{"formula": "orthorhombic Cs₂TiP₂ (cesium titanium phosphide)", "sg": "Ibam, #72", "case": "vanadium substituting for titanium, 1 in 6", "xc": "DFT (LDA)", "total magnetic moment per cell [Bohr magnetons]": 1, "maximum site-projected spin moment [Bohr magnetons]": 0.666}
{"formula": "SrCaSn", "sg": "F-43m", "case": "(110) surface, 8.2 Å film", "xc": "DFT-HSE06", "surface energy per unit area [J m⁻²]": 0.60}
{"formula": "orthorhombic Ni₇SiAl₈", "sg": "Cmmm, #65", "case": "middle pair", "xc": "DFT-r2SCAN", "shortest Si···Si pair distance d_min [angstrom]": 4.053}
{"formula": "orthorhombic Ti₃Rh₂NiGaAl₂", "sg": "Amm2, #38", "case": "neutral interstitial nitrogen (Nᵢ), 27-atom cell", "xc": "SG4", "DOS near EF (about ±0.4 eV) [states/eV per atom]": 0.579}
{"formula": "rhombohedral K₂MgC₂O₆", "sg": "R3̄m, #166", "case": "boron substituting for carbon (BC), 1 in 8", "xc": "DFT-PBEsol", "substitutional energy [eV]": -0.71}
{"formula": "CaNiIn2", "sg": "Cmcm", "case": "(001) surface, 7.5 Å film", "xc": "DFT-r2SCAN", "workfunction [eV]": 3.96}
{"formula": "orthorhombic YIrGa intermetallic", "sg": "Pnma, #62", "case": "(001) surface, 11.5 Å film", "xc": "PET-OMat-S (machine-learned potential)", "surface energy per unit area [J m⁻²]": 1.31}
{"formula": "monoclinic In₄Ga₃Sb₇ (indium gallium antimonide)", "sg": "Cm, #8", "xc": "DFT-HSE06", "calculated HOMO-LUMO energy gap ΔEHL [eV]": 0.091}
{"formula": "trigonal Ba₂Pt₄InSn intermetallic", "sg": "P3̄m1, #164", "xc": "r²SCAN+SOC", "calculated E_gap [eV]": 0.00}
{"formula": "Cd2Hg2S3Te", "sg": "Pm", "case": "neutral Te-on-S antisite (site 2 of 3), 32-atom cell", "xc": "DFT (LDA)", "remark": "doubtful: the k-points may have missed a band edge, or a crossing of bands", "calculated HOMO-LUMO energy gap ΔEHL [eV]": 0.173}
{"formula": "Cs4FeO3", "sg": "P-1", "case": "neutral Cs vacancy (site 4 of 4), 32-atom cell", "xc": "DFT-r2SCAN", "total magnetic moment per cell [Bohr magnetons]": 15, "maximum site-projected spin moment [Bohr magnetons]": 3.285}
{"formula": "orthorhombic MgMnZn₆ intermetallic", "sg": "Amm2, #38", "case": "(010) surface, 12.4 Å film", "xc": "AM05", "workfunction [eV]": 2.95}
{"formula": "monoclinic Ge₂SnTe₄", "sg": "C2/m, #12", "case": "(110) surface, 3.9 Å film", "xc": "DFT-HSE06", "calculated E_gap [eV]": 0.00}
{"formula": "rhombohedral K₂ScTlCl₆ (potassium scandium thallium chloride)", "sg": "R3, #146", "case": "strontium substituting for potassium (SrK) (site 1 of 2), 1 in 8", "xc": "DFT-r2SCAN", "substitutional energy [eV]": -0.24}
{"formula": "monoclinic Ir₂Co intermetallic", "sg": "C2/m, #12", "xc": "DFT-r2SCAN", "DOS near EF (about ±0.2 eV) [states/eV per atom]": 0.961, "spin polarization ratio near the Fermi energy [%]": -1.64, "maximum site-projected spin moment [Bohr magnetons]": 2.046}
{"formula": "PdNb2S6", "sg": "C2/m", "case": "N substituting for S (site 1 of 3), 1 in 18", "xc": "DFT-r2SCAN", "remark": "doubtful: it includes the strain energy of another functional's geometry", "substitutional energy [eV]": 2.28}
{"formula": "orthorhombic CaLa₂Zn intermetallic", "sg": "Immm, #71", "case": "(001) surface, 12.3 Å film", "xc": "DFT-HSE06", "calculated E_gap [eV]": 0.00}
{"formula": "TaMoS3Se", "sg": "P-3m1", "case": "neutral Mo vacancy, 36-atom cell", "xc": "BEEF-vdW", "DOS near EF (about ±0.4 eV) [states/eV per atom]": 0.388}
{"formula": "monoclinic In₃GaAl₃P₇ (indium gallium aluminum phosphide)", "sg": "Cm, #8", "case": "neutral indium vacancy defect (VIn) (site 3 of 3), 42-atom cell", "xc": "DFT-PBEsol", "calculated largest spacing between adjacent energy levels near the Fermi level [eV]": 0.587, "calculated HOMO-LUMO energy gap ΔEHL [eV]": 0.000}
{"formula": "Co", "case": "thin (0001)-oriented layer, about 15 Å thick", "xc": "DFT-PBEsol", "DOS near EF (about ±0.2 eV) [states/eV per atom]": 1.022, "spin polarization ratio near the Fermi energy [%]": -69.95, "maximum site-projected spin moment [Bohr magnetons]": 1.912}
{"formula": "orthorhombic CaLa₂Pd intermetallic", "sg": "Pnma, #62", "case": "(001) surface, 9.6 Å film", "xc": "DFT-r2SCAN", "workfunction [eV]": 3.03}
{"formula": "trigonal Pt₅Se₉Te", "sg": "P3m1, #156", "case": "neutral interstitial tellurium (Teᵢ), 45-atom cell", "xc": "HSE12s", "DOS near EF (about ±0.4 eV) [states/eV per atom]": 0.176}
{"formula": "tetragonal HfZr₆In intermetallic", "sg": "P4/mmm, #123", "case": "neutral interstitial indium (Inᵢ), 32-atom cell, from the pure elements", "xc": "DFT-r2SCAN", "formation enthalpy [eV]": 2.24}
{"formula": "orthorhombic Ni₁₀Ag₂ZnSb₃ (nickel silver zinc antimonide)", "sg": "Pmm2, #25", "case": "close pair", "xc": "DFT-r2SCAN", "DOS near EF (about ±0.4 eV) [states/eV per atom]": 0.753, "defect–defect interaction energy (negative if attractive) [eV]": -0.833}